DFT results

Task: estimate the HSE06 result for Sr6AlGaO2 (#123) (P4/mmm chemical order, 33% hetero-pairs).
Answer: average DOS within approximately ±0.4 eV of the Fermi level 0.591 states/eV per atom

Q: What does PET-OMAD-S (machine-learned potential) give for Ag2Ga2STe3 (P1) (P1 order with 58% unlike pairs)?
A: The VRH shear modulus G is 15.25 GPa, the Young's modulus (Voigt–Reuss–Hill average) is 41.26 GPa, the highest Γ-point phonon frequency of the simulation cell is 313.2 cm⁻¹, the relative energy E_rel (reference: C2 ordering) is 44.41 meV atom⁻¹, the Poisson's ratio from the Hill-averaged bulk and shear moduli is 0.353 and the polycrystalline longitudinal elastic wave velocity vl is 3.409 km s⁻¹.

Q: What does PET-OMat-S (machine-learned potential) give for La12CoAuIn4 (#189)?
A: The formation enthalpy is -0.4 eV per atom.

Task: estimate the PET-OMAD-S (machine-learned potential) result for AgCdHgBSe4 (#82) (uniaxial [100] strain of +1%).
Answer: cell volume per atom 23 Å³ per atom

Q: What does PBEsol give for Al3P2As (#71)?
A: The average DOS within approximately ±0.2 eV of the Fermi level is 0.335 states/eV per atom.

Task: estimate the PBEsol result for HfPd6Sn (#123).
Answer: calculated density 12.45 g/cm^3, mean nearest-neighbour distance 2.787 Å, unit cell dimension a 3.965 Å, lattice parameter c 7.935 Å and average of the 12 shortest interatomic distances from the Pd site 2.804 Å

Task: estimate the HSE06+D3(BJ) result for C6H7N3O3 (#14) (remark: doubtful).
Answer: harmonic average of the effective mass of holes over crystal directions 5.023 m₀

Q: What does LDA give for Li2HgSiS2Se2 (Ama2) (remark: doubtful: it includes the strain energy of another functional's geometry)?
A: The relative energy E_rel (reference: Fmm2 ordering) is 11.30 meV atom⁻¹.

Task: estimate the r2SCAN+rVV10 result for WSbBi (#139) (uniaxial [001] strain of +0.8%).
Answer: cell volume per atom 26 Å³ per atom

Task: estimate the PBEsol result for FePtNi2 (#123) (remark: without LO-TO splitting).
Answer: highest optical phonon frequency at Γ 247 cm⁻¹

Q: What does RS-DDH give for BaSrPb2S4 (#10) (at the lattice parameters of BaSrPb2Se4)?
A: The calculated Eg^dir is 2.518 eV.

Task: estimate the PBEsol result for VMn2GaO6 (#146) ((0001)-plane biaxial strain: +0.8%).
Answer: average DOS within approximately ±0.2 eV of the Fermi level 0.385 states/eV per atom, DOS spin polarization near EF 99.47 %, largest single-site spin moment (m_max) 3.561 μ_B, strain energy per atom 1.153 meV atom⁻¹ and average in-plane stress (tensile positive) 2.734 GPa

Q: What does AM05 give for Rh2Pt7 (Fmmm)?
A: The average DOS within approximately ±0.2 eV of the Fermi level is 1.899 states/eV per atom.

Q: What does HSE06+D3 give for Li4H16PN3C4O12 (#1)?
A: The calculated density is 1.681 g/cm^3, the mean nearest-neighbour distance is 1.239 Å, the unit cell dimension a is 4.343 Å, the length of lattice vector b is 8.785 Å, the lattice parameter c is 9.299 Å and the average of the 4 shortest interatomic distances from the N site is 1.400 Å.

Task: estimate the HSE06 result for Sr2Bi2O2Se3 (#12) ((001)-plane biaxial strain: +1.5%).
Answer: first-shell Sr bond distance (max.) 2.487 Å and ε⊥ (normal to the (001) plane) -0.884 %

Q: What does G0W0+BSE give for Ca3MgS4 (#65)?
A: The power reflection coefficient at 589 nm is 14.68 % and the index of refraction n for 589 nm light is 2.242.

Q: What does MS-PBEl give for VRhPd6 (#123)?
A: The net spin moment is 0.0 μB/atom.

Q: What does r2SCAN give for Pt3Ni4 (#71) (FM state)?
A: The net spin moment is 0.6 μB/atom.

Task: estimate the r2SCAN+SOC result for Ba2PtCu (#160) ((0001)-plane biaxial strain: -0.75%).
Answer: average DOS within approximately ±0.2 eV of the Fermi level 0.866 states/eV per atom, Fermi velocity averaged over the Fermi surface 3.168 10⁵ m/s, strain energy per atom 1.067 meV atom⁻¹ and average in-plane stress (tensile positive) -0.572 GPa

Task: estimate the r2SCAN result for Pb3SiO5 (#140) (remark: doubtful).
Answer: harmonic average of the effective mass of holes over crystal directions 0.679 m₀

Q: What does GFN1-xTB (tight binding) give for AlGa3P2As2 (#8)?
A: The cell volume per atom is 23 Å³ per atom.

Q: What does PET-MAD-S 1.6 (machine-learned potential) give for Ga2SeSTe (#9) (+3% shear, axes [010] and [001])?
A: The strain energy per atom is 1.760 meV atom⁻¹ and the stress in shear is 0.675 GPa.

Task: estimate the r2SCAN result for Cd3CaO4 (#65) ((001)-plane biaxial strain: -0.5%).
Answer: strain energy per atom 0.532 meV atom⁻¹ and average in-plane stress (tensile positive) -1.133 GPa

Task: estimate the SCAN result for TiRh4Al5 (#123) ((001)-plane biaxial strain: -1.5%).
Answer: average DOS within approximately ±0.2 eV of the Fermi level 0.298 states/eV per atom